First-principles data

Compound  Space group  System  Method  Result
triclinic ScMoO₂  P1̄, triclinic  -  r2SCAN  volume 12.4 Å³ per atom
orthorhombic Mn₃FeNiSi₅  P2₁2₁2₁, orthorhombic  -  r2SCAN  largest atomic moment 2.10 μB; magnetisation 0.00 T; size of the spin polarisation at Fermi level 0.00 %; lead of parallel spins over the best other order -10 meV per magnetic atom
orthorhombic NaHgBi  Pnma, orthorhombic  (112) surface  r2SCAN+rVV10  surface energy 0.42 J/m²
tetragonal K₃SrF₅  P4/nmm, tetragonal  -  r2SCAN  density 3.03 g/cm³; energy above competing phases 31 meV/atom; cohesive energy 4.31 eV/atom